First-principles data

Calculations on CrInTeO6 (P-31c) with r2SCAN+U+rVV10 yield a ρ of 6.35 g/cm³ and an energy above the convex hull of competing phases of 14 meV per atom.
Calculations on alpha-MoSi2 (I4/mmm) with r2SCAN+rVV10 yield a ρ of 6.33 g/cm³, an energy above the convex hull of competing phases of -158 meV per atom, a cohesive energy per atom of 5.71 eV per atom and a density of states at the Fermi level of 0.07 per eV per atom. Measurements on it find a density of 6.3 g/cm³ (C11b).